PBEsol gives Mg6ZnO7 in C2/m a d_min(Zn–first shell) of 2.131 Å and a maximum distance from Zn to its first-shell neighbors of 2.138 Å.
PBE gives Mg5ZnO6 in C2/m a d_min(Zn–first shell) of 2.156 Å and a maximum distance from Zn to its first-shell neighbors of 2.160 Å.
PBE predicts that Sr6Ru2ZnO12 in C2/m has a d_min(Zn–first shell) of 2.073 Å and a maximum distance from Zn to its first-shell neighbors of 2.116 Å.
PBEsol predicts that Zn2Te3O8 in C2/c has a d_min(Zn–first shell) of 2.010 Å and a maximum distance from Zn to its first-shell neighbors of 2.154 Å.
LDA predicts that ZnSnO3 in C2/m has a d_min(Zn–first shell) of 1.895 Å and a maximum distance from Zn to its first-shell neighbors of 1.982 Å.
PBEsol gives CdZn2O3 in Cm a d_min(Zn–first shell) of 1.931 Å and a maximum distance from Zn to its first-shell neighbors of 2.037 Å.
PBE predicts that BeZn3Te4 in Cm has a d_min(Zn–first shell) of 2.647 Å and a maximum distance from Zn to its first-shell neighbors of 2.682 Å.
PBEsol gives ZnCdSi2O6 in Cm a d_min(Zn–first shell) of 1.934 Å and a maximum distance from Zn to its first-shell neighbors of 1.976 Å.
PBEsol gives ordered Mg0.5Zn0.5O in Cm a d_min(Zn–first shell) of 1.959 Å and a maximum distance from Zn to its first-shell neighbors of 1.992 Å.
PBE predicts that Li2Zn2GaSb in Pm has a d_min(Zn–first shell) of 2.489 Å and a maximum distance from Zn to its first-shell neighbors of 3.032 Å.
PBE predicts that Zn3P2O8 in C2/c has a d_min(Zn–first shell) of 1.919 Å and a maximum distance from Zn to its first-shell neighbors of 2.033 Å.